Compound	Symmetry	Method	Result
Cu₂ZnGeTe₃S	Cm	GW (G₀W₀@HSE06)	quasiparticle weight at valence top 0.76; quasiparticle weight at conduction bottom 0.78
Sc₄CoPt₂	R3̄m	r2SCAN	states at Fermi level with spin-orbit coupling 0.42 per eV per atom; cohesive energy with spin-orbit coupling 5.33 eV/atom
PdCuAl₂	P4/mmm	r2SCAN	absorption of a small sphere in water (400 to 700 nm) 15 μm²/μm³; absorption of a small sphere in water (700 to 1350 nm) 5.4 μm²/μm³
Eu(OH)I	C2/m	r2SCAN	sizes of spin moments (with spin-orbit coupling, Eu) 6.71 μB; net spin moment (with spin-orbit coupling) 6.98 μB per formula unit